InGaZnO$_4$ (IGZO) [#10], manganese incorporated on the gallium sublattice, Ga and Zn ordered in rows, charge +1, spin 3/2, about Cs symmetry, nucleus: Ga with 5 O at 1.86 to 2.17 Å, 3.36 Å from the atom with the most spin, mean of 2 alike
functional: r²SCAN on HSE06 geometries
⁶⁹Ga quadrupolar coupling constant C$_Q$: 10.1 MHz
spin density integrated over the atom's Voronoi cell: 0.009 electrons